## zinc-blende Si0.5Ge0.5 in F-43m, Mn interstitial, an ordered alloy, charge +2, spin 5/2, about Td symmetry, nucleus: Si with 4 Ge at 2.40 to 2.47 Å and 1 Mn at 2.51 Å, 2.51 Å from the atom with the most spin, mean of 4 alike
DD-PBE0 on HSE06 geometries results
remark: the isotropic part lacks core polarization
A_iso(²⁹Si): 3.58 MHz
axial spin-dipolar term b of the ²⁹Si A-tensor (A∥ = a_iso + 2b): 1.05 MHz

## intergranular diffusion of Al along the Σ5 (210)[001] symmetrical tilt boundary in fcc Rh
r2SCAN results
remark: this method missed its lab check
Q along [001] (formation + migration): 1.74 eV
Q along [1-20] (formation + migration): 2.24 eV
activation energy in the easiest direction minus the bulk value: -1.73 eV
lowest grain-boundary diffusion activation energy relative to bulk, including the segregation energy: -2.00 eV

## the gas-phase addition MoOCl4 + HF → Mo(OH)Cl4F
ωB97X-D3(BJ) results
q_Hirshfeld(Mo) in the first reactant: 0.82 e
R_H–F (reacting bond in reactant 2): 0.93 Å
Mayer bond order in reactant 2 of the H–F bond involved in the reaction: 0.97

## dissociation of adsorbed MoO2I2 into adsorbed MoO2I and I on Mo(111)
rev-vdW-DF2 results
remark: it probably has a faster way to split
TS Mo···I distance (bond cleavage): 4.34 Å
modulus of the imaginary harmonic frequency of the transition structure on a rigid slab: 37 cm^-1
transition-state net Bader charge of the adsorbate: -2.00 e
ΔE_ZPE‡ for the forward reaction: 0.00 eV

## w-AlN, Al-on-N antisite defect, total magnetic moment 1 μB for q = +3 and 0 μB for q = +2, metastable configuration at q = +2
HISS results
remark: one charge is never the lowest (negative U); such values missed their lab check
PL FWHM (0 K, electron capture, initial charge +3): 0.54 eV
PL band width W(0 K) for hole capture by the +2 state: 0.54 eV

## reaction SiCH3* → CH3* + Si* on Ni/Si-terminated NiSi(010) (axes b < a < c)
r²SCAN+rVV10//rev-vdW-DF2 results
remark: not checked against measurements
reaction energy for separately adsorbed reactants and products: -0.09 eV

## Al3Sc in Pm-3m, randomly distributed Ge_Al substitutional defects, defect-to-lattice-site ratio 12.0:100, corresponding to 16% of the aluminum positions
PBEsol results
RMS atomic displacement from lattice sites: 0.06 Å
max. principal strain vs. ideal crystal of equal volume, any cell, ±2 % points: 0.3 %

## a shorted capacitor of wurtzite Al0.67Sc0.33N (0001) between Al(111) electrodes, 8 cation planes thick, ordered alloy with zigzag chains of the rarer cation, fcc Al strained to fit the film, abrupt single-domain model, polarized from bottom to top, with one N vacancy in the layer of cation plane 7 from the bottom, one per 55 Å², neutral cell, planes counted from the interface that the polarization points away from
r²SCAN+rVV10 results
remark: not checked against measurements; an electrode reconstructed
polar cation–anion off-centring along the film normal in cation layer 7: 0.53 Å
polar cation–anion off-centring along the film normal in cation layer 8: 0.62 Å